Computed values

Formula, Symmetry, Method, Result
intermetallic MgNbNi4, "F-43m, no. 216", r2SCAN meta-GGA, bulk modulus B 187 GPa
TiPN3, "C2/c, no. 15", r2SCAN meta-GGA, energy separation between the two highest valence bands 0.00 eV
Au2(Se2O5)(SeO3)2, "C2/c, no. 15", r2SCAN meta-GGA, bulk modulus B 27 GPa
manganese indium iodide MnIn5I7, "Cm, no. 8", r²SCAN+U+rVV10, magnetic moment 0.38 μB/atom